At the PBE level, As at the Se position in monoclinic LaLi3CSe (Cm, no. 8) (substituted fraction x = 1/4) shows a lattice constant a of 7.026 Å, a lattice constant b of 4.043 Å, a lattice constant c of 6.773 Å, a mean distance from the doped site to its 7 nearest neighbours of 2.613 Å and a change in volume per atom of 0.181 %.
At the HSE06@PBE level, orthorhombic AlGaInAs3 (010) (Imm2, no. 44) (8.2 Å slab) shows a calculated band gap of 1.63 eV.
According to HSE03, rhombohedral CdPbSSe (11-20) (R3m, no. 160) (4.1 Å slab) has a calculated band gap of 2.46 eV.
At the LDA level, monoclinic ordered Hf0.5Zr0.5VS4 (C2/m, no. 12) (remark: doubtful: it includes the strain energy of another functional's geometry) shows a formation energy of -1.29 eV/atom.
At the r²SCAN level, a neutral As-site vacancy in trigonal ordered AlP0.5As0.5 (P3m1, no. 156) (36-atom simulation cell, with respect to the elemental phases) (remark: doubtful: it includes the strain energy of another functional's geometry) shows a formation energy of 4.72 eV.
In experiments on bulk AgGaS2 (I-42d), the band gap is 2.62 eV (298 K). According to PBEsol, the (110) surface of chalcopyrite AgGaS2 (I-42d) (10.0 Å film) has a calculated band gap of 1.69 eV.
According to r²SCAN+rVV10, a sheet of HgSO4 (Pmn21) (1 layer) has an ionization energy of 7.65 eV.
At the AM05 level, cubic BSb shows a longitudinal speed of sound in a polycrystal of 5.990 km/s, a transverse speed of sound in a polycrystal of 3.752 km/s and an elastic Debye temperature of 470.2 K.
According to MACE-MPA-0+D3(BJ) (machine-learned potential), tetragonal ordered Zn0.25Cd0.75Se (I-42m, no. 121) (remark: doubtful: it relaxed to a cell whose proportions differ from the given one's by over 8%) has a shear modulus (Hill average) of 11.20 GPa, a Young's modulus (Hill average) of 28.48 GPa and an energy of mixing from ZnSe and CdSe in the P4/nmm structure of 18.14 meV/atom.
According to LDA, a two-dimensional structure of hexagonal WO2 (P63/mmc, no. 194) (thickness 1 layer) has an ionization energy of 6.72 eV.
At the RPBE level, a (010) film of PdNiSi2 (about 11 Å thick (on the ordered crystal's own axes)) shows a work function of 4.49 eV.
At the PET-MAD-S 1.6 (machine-learned potential) level, rhombohedral TiTaCAl (R3m, no. 160) shows a volume of 14.0 Å³/atom.
According to PBE, In at the Zn position (site 5 of 6) in trigonal Zn6S5Se (P3m1, no. 156) (substituted fraction x = 1/18) (remark: doubtful: the moment doesn't fit the electron count, so bands are partly filled on this k-mesh) has a net spin moment of the cell of 0.875 μB and a largest spin moment on one atom of 0.403 μB.
At the PBEsol level, N at the Ge position in orthorhombic ordered Si0.5Ge0.5 (Imm2, no. 44) (1-in-16 doping, with -1% equibiaxial strain parallel to (001), a {100} plane of the underlying tetragonal lattice) shows a mean distance from the doped site to its 4 nearest neighbours of 2.211 Å and a change in volume per atom of -5.295 %.
According to PBEsol+D3(BJ), the neutral Se self-interstitial in trigonal Cd3SSeTe (P3m1, no. 156) (24-atom supercell) has a calculated gap between filled and empty levels of 0.146 eV.
In the lab, bulk TaLiO3 (R3c) shows a smallest direct gap of 4.9 eV (298 K). According to PBEsol, orthorhombic TaLiO3 (100) (Cmcm, no. 63) (13.2 Å slab) has a calculated smallest direct gap of 3.710 eV.